Computed values

When non-crystalline Rh65Ta35 (from a melt-quench simulation) is calculated with DFT-PBEsol (remark: a learned potential made the glass), the typical nearest Ta–Ta distance is 3.02 angstrom, the characteristic distance from Ta to its nearest Rh neighbour is 2.51 angstrom and the typical nearest Rh–Rh distance is 2.64 angstrom.